Computed values

When the (101) facet of AgCa5Pd4 (P4/mmm) (3.4 Å film) is calculated with r2SCAN (remark: doubtful), the D(E) averaged from about 0.2 eV below to about 0.2 eV above E_F is 0.511 states/eV per atom.
We ran LDA on the (001) facet of rock-salt SY (Fm-3m) (10.9 Å film) and found that its D(E) averaged from about 0.2 eV below to about 0.2 eV above E_F is 0.500 states/eV per atom.
We ran LDA on Ir2NbTiY (I-4m2) and found that its D(E) averaged from about 0.2 eV below to about 0.2 eV above E_F is 0.680 states/eV per atom.
When the (110) facet of Cu2PdPt (Fm-3m) (10.5 Å film) is calculated with r2SCAN+SOC, the D(E) averaged from about 0.2 eV below to about 0.2 eV above E_F is 1.083 states/eV per atom.
We ran PBEsol on the (10-10) facet of AuCoCu4Sn6 (P-3m1) (10.6 Å film) (remark: doubtful) and found that its D(E) averaged from about 0.2 eV below to about 0.2 eV above E_F is 0.555 states/eV per atom.
We ran r2SCAN+D3(BJ)+SOC on the (10-10) facet of Al3RhSc3Sn2 (P-62m) (6.0 Å film) and found that its D(E) averaged from about 0.2 eV below to about 0.2 eV above E_F is 0.587 states/eV per atom.
We ran r2SCAN on the (11-20) facet of C2HfS2Sc3 (P3m1) (8.5 Å film) and found that its D(E) averaged from about 0.2 eV below to about 0.2 eV above E_F is 0.251 states/eV per atom.
We ran LDA on the (110) facet of AgAuIn (I4mm) (11.2 Å film) and found that its D(E) averaged from about 0.2 eV below to about 0.2 eV above E_F is 0.248 states/eV per atom.
When the (100) facet of Ba2Bi2SY2 (I4/mmm) (10.3 Å film) is calculated with HSE06, the D(E) averaged from about 0.2 eV below to about 0.2 eV above E_F is 0.769 states/eV per atom.
When the (100) facet of Co5Cr (C2/m) (3.7 Å film) is calculated with PBEsol (remark: doubtful), the D(E) averaged from about 0.2 eV below to about 0.2 eV above E_F is 1.760 states/eV per atom, the spin polarization near the Fermi level is -64.22 % and the maximum local spin moment is 1.530 μB.
We ran PBEsol on the (11-20) surface of wurtzite MnTe (P63mc) (8.9 Å film) (remark: not the ground state; doubtful) and found that its D(E) averaged from about 0.2 eV below to about 0.2 eV above E_F is 0.431 states/eV per atom.
We ran r2SCAN on the (001) facet of Ba6InMg2 (Fmmm) (9.1 Å film) (remark: doubtful) and found that its D(E) averaged from about 0.2 eV below to about 0.2 eV above E_F is 1.150 states/eV per atom.
When Cu4Si (I4/m) is calculated with r2SCAN-L, the D(E) averaged from about 0.2 eV below to about 0.2 eV above E_F is 0.264 states/eV per atom.
We ran HSE06 on the (10-10) surface of La3ZnAl3Si2 (P-62m) (6.2 Å film) and found that its D(E) averaged from about 0.2 eV below to about 0.2 eV above E_F is 0.318 states/eV per atom.
We ran LDA on the (001) facet of MnTa2 (I4/mmm) (19.3 Å film) and found that its D(E) averaged from about 0.2 eV below to about 0.2 eV above E_F is 0.772 states/eV per atom.
We ran r2SCAN on a (010) film of PtCoGe (about 9 Å thick (on the ordered crystal's own axes), with Ir for the outermost Co) and found that its D(E) averaged from about 0.2 eV below to about 0.2 eV above E_F is 0.625 states/eV per atom.
We ran PBEsol on the (010) facet of Co2Fe2Mn (Fmmm) (7.9 Å film) (remark: doubtful) and found that its D(E) averaged from about 0.2 eV below to about 0.2 eV above E_F is 1.332 states/eV per atom, its spin polarization near the Fermi level is -38.06 % and its maximum local spin moment is 2.684 μB.
When the (11-20) facet of AsN2SZr4 (P-6m2) (8.4 Å film) is calculated with LDA, the D(E) averaged from about 0.2 eV below to about 0.2 eV above E_F is 0.500 states/eV per atom.
We ran r2SCAN+D3(BJ) on a two-dimensional (2D) nanosheet of Bi2Te3-type In2Te3 (R-3m) (2 layers) and found that its D(E) averaged from about 0.2 eV below to about 0.2 eV above E_F is 0.314 states/eV per atom.
We ran PBEsol on the (110) facet of AsCu3Te4 (Pmn21) (10.9 Å film) and found that its D(E) averaged from about 0.2 eV below to about 0.2 eV above E_F is 0.584 states/eV per atom.
When the (101) facet of Cr8Rh (I4/mmm) (5.4 Å film) is calculated with HSE06, the D(E) averaged from about 0.2 eV below to about 0.2 eV above E_F is 0.618 states/eV per atom.
We ran rMS-RPBEl on the (100) facet of Ag2Au8Cr (P-1) (9.8 Å film) (remark: not the ground state) and found that its D(E) averaged from about 0.2 eV below to about 0.2 eV above E_F is 0.379 states/eV per atom, its spin polarization near the Fermi level is 0.52 % and its maximum local spin moment is 3.827 μB.
When the (100) facet of AsCu2NiS4 (I-42m) (5.2 Å film) is calculated with HISS, the D(E) averaged from about 0.2 eV below to about 0.2 eV above E_F is 0.215 states/eV per atom.
We ran PBEsol on the (100) surface of CaNi4Ge6 (I-42m) (9.4 Å film) and found that its D(E) averaged from about 0.2 eV below to about 0.2 eV above E_F is 0.543 states/eV per atom.
We ran HSE03 on the (001) surface of Y5Bi4S (I4/m) (6.1 Å film) (remark: doubtful) and found that its D(E) averaged from about 0.2 eV below to about 0.2 eV above E_F is 0.328 states/eV per atom.
When AgAl3Cu4 (P3m1) is calculated with BEEF-vdW, the D(E) averaged from about 0.2 eV below to about 0.2 eV above E_F is 0.284 states/eV per atom.
We ran HISS on TaW3Mo4 (Immm) and found that its D(E) averaged from about 0.2 eV below to about 0.2 eV above E_F is 0.301 states/eV per atom.
When the (110) facet of Heusler Cu2InZr (6.7 Å film) is calculated with HSE06, the D(E) averaged from about 0.2 eV below to about 0.2 eV above E_F is 0.471 states/eV per atom.
When the (100) facet of ordered CdS0.2Se0.8 (Immm) (5.9 Å film) is calculated with LDA, the D(E) averaged from about 0.2 eV below to about 0.2 eV above E_F is 0.481 states/eV per atom.
We ran PBEsol on a (11-20) surface slab of Au4MgYZn2 (about 9 Å thick, with Cu for the outermost Au) and found that its D(E) averaged from about 0.2 eV below to about 0.2 eV above E_F is 0.429 states/eV per atom.
When the (100) facet of Co8Pt3 (C2/m) (3.9 Å film) is calculated with PBEsol, the D(E) averaged from about 0.2 eV below to about 0.2 eV above E_F is 1.385 states/eV per atom, the spin polarization near the Fermi level is -75.80 % and the maximum local spin moment is 2.018 μB.
When Pt3Rh (I4/mmm) is calculated with r2SCAN, the D(E) averaged from about 0.2 eV below to about 0.2 eV above E_F is 1.782 states/eV per atom and the mean Fermi speed is 3.616 10⁵ m/s.